Calculated properties

Task: estimate the HSE06 ΔSCF on r2SCAN+rVV10 geometries result for a surface O atom (bonded to Si, and to B of the adsorbate; 2.3 Å below the adsorbate-free surface's top heavy atom) beside reacted BF3 (split into BF2 (on O) and F (on Si)) on OH-terminated amorphous SiO2 (4.1 OH nm⁻²) (at a coverage of 0.69/nm²) (remark: its lab check passed, but had no case like this; one small patch, and a learned potential made the glass; the surface is metastable, as it has a lower form; other products may be lower).
Answer: O 1s core-level binding energy (CLBE, from the surface's pre-adsorption vacuum level, aligned to one measured peak) 538.72 eV and O 1s core-level shift with respect to the substrate line 0.55 eV

Q: What does r2SCAN ΔSCF on r2SCAN+rVV10 geometries give for a surface O atom (bonded to H, and to Zr of the adsorbate; accepting an H bond from O, donating an H bond to O; 1.5 Å below the adsorbate-free surface's top heavy atom) beside the adsorbed product of the step O-Zr(NEtMe)3* + H2O → O-Zr(NEtMe)2(OH)* + HNEtMe (earlier: Zr(NEtMe)4 binds at O-H and loses NEtMe as HNEtMe) on OH-terminated amorphous InGaZnO4 (6.9 OH nm⁻²) (at a coverage of 0.86/nm²) (remark: its lab check passed, but had no case like this; one small patch, and a learned potential made the glass; the surface is metastable, as it has a lower form; the product may have lower forms)?
A: The O 1s core-level binding energy (CLBE, from the surface's pre-adsorption vacuum level, aligned to one measured peak) is 535.54 eV, the O 1s core-level shift with respect to the substrate line is 0.99 eV, the initial-state component of the O 1s binding energy shift with respect to the substrate line is 0.13 eV and the core-hole screening contribution to the O 1s BE shift relative to the substrate signal is 0.86 eV.

Q: What does r2SCAN ΔSCF on r2SCAN+rVV10 geometries give for a surface O atom (bonded to 2 H and Hf; donating an H bond to O; 0.1 Å above the adsorbate-free surface's top heavy atom) beside reacted HI (split into I (on Hf) and H (on O)) on hydroxylated monoclinic HfO2(-111), with 2.3 terminal OH and 2.3 bridging OH per nm² (coverage 0.76 per nm²) (remark: its lab check passed, but had no case like this; other products may be lower)?
A: The O 1s core-level binding energy (CLBE, from the surface's pre-adsorption vacuum level, aligned to one measured peak) is 538.75 eV, the O 1s core-level shift with respect to the substrate line is 3.54 eV, the initial-state component of the O 1s binding energy shift with respect to the substrate line is 1.69 eV and the core-hole screening contribution to the O 1s BE shift relative to the substrate signal is 1.85 eV.

Q: What does r2SCAN ΔSCF on r2SCAN+rVV10 geometries give for an O atom (in C5H9O2; bonded to C, and to Si of the surface; accepting an H bond from O) of reacted acetylacetone (enol) (turned into C5H9O2 (with H from the slab, on Si)) on H:Si0.5Ge0.5(100)-(2×1) with both atoms of every dimer singly H-terminated (at a coverage of 0.82/nm²) (remark: one random arrangement of the alloy; other products may be lower)?
A: The O 1s core-level binding energy (CLBE, from the surface's pre-adsorption vacuum level, aligned to one measured peak) is 536.32 eV.

Task: estimate the r2SCAN ΔSCF on r2SCAN+rVV10 geometries result for a surface O atom (bonded to 2 H and Al; 0.1 Å below the adsorbate-free surface's top heavy atom) beside intact adsorbed MoF6 on amorphous Al2O3 with 7.2 OH per nm² (coverage 0.90 per nm²) (remark: its lab check passed, but had no case like this; one small patch, and a learned potential made the glass; the surface is metastable, as it has a lower form; includes a rearrangement of the slab; at best metastable, as a reacted form is lower; a bond of the surface opens).
Answer: O 1s core-level binding energy (CLBE, from the surface's pre-adsorption vacuum level, aligned to one measured peak) 540.59 eV, O 1s core-level shift with respect to the substrate line 4.55 eV, initial-state component of the O 1s binding energy shift with respect to the substrate line 2.76 eV and core-hole screening contribution to the O 1s BE shift relative to the substrate signal 1.79 eV

Q: What does PBEsol ΔSCF on r2SCAN+rVV10 geometries give for an O atom (bonded to Mo, and to Zr of the surface) of intact adsorbed MoO2Cl2 on surface-hydroxylated m-ZrO2(-111) (4.5 OH_br/nm²) (at a coverage of 0.75/nm²) (remark: its lab check passed, but had no case like this; a bond of the surface opens)?
A: The O 1s core-level binding energy (CLBE, from the surface's pre-adsorption vacuum level, aligned to one measured peak) is 535.68 eV and the O 1s core-level shift with respect to the substrate line is 0.85 eV.